Calculated properties

r2SCAN gives ScMg2Ag (space group Cmcm, no. 63) an average Sc Bader charge of 1.29 e and an average Ag Bader charge of -3.06 e. r2SCAN predicts that La3RhSn3Ge2 (space group P-62m, no. 189) has a Sn 5s PDOS per atom integrated over occupied states of 1.4, a barycentre of the filled part of the Sn 5s band referenced to the Fermi energy of -7.56 eV, a Sn 5p PDOS per atom integrated over occupied states of 2.5, a barycentre of the filled part of the Sn 5p band referenced to the Fermi energy of -3.11 eV, a Ge 4s PDOS per atom integrated over occupied states of 1.4 and a barycentre of the filled part of the Ge 4s band referenced to the Fermi energy of -8.37 eV.